| crystal | symmetry | theory | result |
|---|---|---|---|
| Ca3GaBi3 | Pnma | r2SCAN+rVV10 | average QTAIM charge of Ca 1.39 e; average QTAIM charge of Ga 0.04 e; average QTAIM charge of Bi -1.40 e |
| TiW2Se2S4 | P3m1 | r2SCAN+rVV10 | average QTAIM charge of Ti 1.58 e; average QTAIM charge of W 1.49 e; average QTAIM charge of Se -0.79 e; average QTAIM charge of S -0.74 e |
| Ag4Zn7Ga | P-3m1 | r2SCAN meta-GGA | average QTAIM charge of Ag -0.18 e; average QTAIM charge of Zn 0.11 e; average QTAIM charge of Ga -0.08 e |
| Cu2RhSe4 | P2/m | r2SCAN meta-GGA | average QTAIM charge of Cu 0.42 e; average QTAIM charge of Rh 0.32 e; average QTAIM charge of Se -0.29 e |
| Ta4Ru5Rh | C2/m | r2SCAN meta-GGA | average QTAIM charge of Ta 1.36 e; average QTAIM charge of Ru -0.90 e; average QTAIM charge of Rh -0.94 e |
| BaAu2Si | I-42d | r2SCAN meta-GGA | average QTAIM charge of Ba 1.44 e; average QTAIM charge of Au -0.98 e; average QTAIM charge of Si 0.51 e |
| BaLa5Sb6 | C2/m | r2SCAN+rVV10 | average QTAIM charge of Ba 1.27 e; average QTAIM charge of La 1.60 e; average QTAIM charge of Sb -1.54 e |
| Fe3Co2 | P4/mmm | r2SCAN meta-GGA | average QTAIM charge of Fe 0.17 e; average QTAIM charge of Co -0.26 e |
| trirutile ZnTa2O6 | - | r2SCAN meta-GGA | average QTAIM charge of Zn 1.44 e; average QTAIM charge of Ta 3.06 e; average QTAIM charge of O -1.26 e |
| RbSmSe2 | R-3m | r2SCAN+rVV10 | average QTAIM charge of Rb 0.79 e; average QTAIM charge of Sm 1.89 e; average QTAIM charge of Se -1.34 e |
| Y6SiTe3S2 | C2/m | r2SCAN+rVV10 | average QTAIM charge of Y 1.68 e; average QTAIM charge of Si -2.37 e; average QTAIM charge of Te -1.43 e; average QTAIM charge of S -1.72 e |
| Na2CuSi4O10 | P-1 | r2SCAN+U | average QTAIM charge of Na 0.90 e; average QTAIM charge of Cu 1.28 e; average QTAIM charge of Si 3.33 e; average QTAIM charge of O -1.64 e |
| MgAu2Sb | P4/mmm | r2SCAN meta-GGA | average QTAIM charge of Mg 1.65 e; average QTAIM charge of Au -0.82 e; average QTAIM charge of Sb -0.01 e |
| PtSi64 | R-3m | r2SCAN meta-GGA | average QTAIM charge of Pt -1.42 e; average QTAIM charge of Si 0.02 e |
| Nb6VRh | Pm-3 | r2SCAN meta-GGA | average QTAIM charge of Nb 0.29 e; average QTAIM charge of V 0.05 e; average QTAIM charge of Rh -1.80 e |
| C11H12FIN4O3 | P1 | r2SCAN+rVV10 | average QTAIM charge of C 0.59 e; average QTAIM charge of H 0.23 e; average QTAIM charge of O -1.15 e; average QTAIM charge of N -1.31 e; average QTAIM charge of I 0.23 e; average QTAIM charge of F -0.69 e |
| Ca7As3N2 | Cmmm | r2SCAN+rVV10 | average QTAIM charge of Ca 1.38 e; average QTAIM charge of As -1.91 e; average QTAIM charge of N -1.97 e |
| La2Pd3Sn2 | C2/m | r2SCAN meta-GGA | average QTAIM charge of La 1.46 e; average QTAIM charge of Pd -0.82 e; average QTAIM charge of Sn -0.23 e |
| LaCo6Ge4 | P-6m2 | r2SCAN meta-GGA | average QTAIM charge of La 1.44 e; average QTAIM charge of Co -0.06 e; average QTAIM charge of Ge -0.27 e |
| NaMnBO3 | C2/c | r2SCAN+U | average QTAIM charge of Na 0.89 e; average QTAIM charge of Mn 1.56 e; average QTAIM charge of B 2.40 e; average QTAIM charge of O -1.61 e |
| Ca2Rh4Ge3Sb | P-4m2 | r2SCAN meta-GGA | average QTAIM charge of Ca 1.44 e; average QTAIM charge of Rh -0.82 e; average QTAIM charge of Ge 0.05 e; average QTAIM charge of Sb 0.23 e |
| CeHS | P63/mmc | r2SCAN meta-GGA | average QTAIM charge of Ce 1.85 e; average QTAIM charge of H -0.59 e; average QTAIM charge of S -1.26 e |
| La3In2Sn | P-3m1 | r2SCAN meta-GGA | average QTAIM charge of La 1.22 e; average QTAIM charge of In -1.04 e; average QTAIM charge of Sn -1.60 e |
| Fr6H5Br | C2/m | r2SCAN+rVV10 | average QTAIM charge of Fr 0.77 e; average QTAIM charge of H -0.76 e; average QTAIM charge of Br -0.83 e |